| compound | space group | theory | formation energy [eV per atom] |
|---|---|---|---|
| Ge5SSe2Te2 | Imm2 | PET-MAD-S 1.6 (machine-learned potential) | -0.1 |